Compound, Space group, Case, Functional, Result, experiment
BiHgBa, P6_3/mmc, -, PBEsol, volume per atom 34 Å³/atom, -
Cu7Rh, P-6m2, -, PET-OMat-S (machine-learned potential), arithmetic mean of the Voigt and Reuss shear moduli 26.09 GPa; Young's modulus E in the Hill approximation 73.35 GPa; elastic constant C11 195.4 GPa; elastic constant C12 137.6 GPa; elastic constant C13 62.90 GPa; elastic constant C33 252.8 GPa, -
In4P2BiSb, Pmm2, -1.5% axial strain in the [100] direction, r²SCAN, volume per atom 31 Å³/atom, -
LaLi3Sb2, P-3m1, -, HSE06, calculated energy band gap 0.4 eV, -
AgCo4Ru2, R3m, constrained to the Ru2Co4Cu lattice, optPBE-vdW, density of states within about 0.2 eV of the Fermi energy 1.294 states/eV per atom; spin polarization P close to the Fermi level -21.56 %; highest spin moment of any atom 1.543 μB, -
SnZn2Cu4GeSe8, C2, at 1.5 GPa, r²SCAN, calculated minimum direct band gap 0.217 eV, -
Hf2FeIr3, Cmmm, +1.5% uniaxial strain along [001], PBEsol+SOC, net spin moment 0.3 Bohr magnetons per atom, -
WC, P4/nmm, -, HSE06, calculated energy band gap 0.0 eV, "WC (P-6m2): band gap = 0 eV (a metal, no gap)"